Q: What does r²SCAN give for Ho6ReO12 (P21/c) (remark: 4f moments left out; the magnetic order is undecided)?
A: The maximum local moment m_max is 0.39 Bohr magnetons, the saturation magnetisation μ_0M_s is 0.05 T and the energy of the lowest non-ferromagnetic order relative to the ferromagnetic state is 0.0 meV per magnetic atom.

Task: estimate the Boltzmann transport at a constant relaxation time (r²SCAN's bands fitted to HSE06's, with spin-orbit coupling) result for orthorhombic FeS₂ (temperature: 600, bands: hse06, doping: 21).
Answer: CRTA Seebeck coefficient α at a p-type doping level of 10²¹ cm⁻³ and 600 K 81 μV K⁻¹, hole conductivity effective mass at p = 10²¹ cm⁻³ and 600 K 1.10 m0, Fermi surface complexity factor at a hole concentration of 10²¹ cm⁻³ and 600 K 1.4, power factor S²σ at optimal hole doping at 600 K for a relaxation time of 10 fs 17.5 μW/(cm K²), maximum p-type power factor along the best axis at 600 K (τ = 10 fs) 22.0 μW/(cm K²) and thermoelectric power factor (PF) anisotropy ratio, best/worst axis, with hole doping optimised for the best axis (T = 600 K) 1.5

Task: estimate the r²SCAN result for PbTa2O6 (Pnma).
Answer: total magnetic moment per atom 0.00 Bohr magnetons per atom

Q: What does r²SCAN give for MgAgP (F-43m)?
A: The bulk modulus K is 75 GPa.